At the r2SCAN+U level, Cr4O12Rb3 [R3] shows a volume of 16.6 Å³ per atom.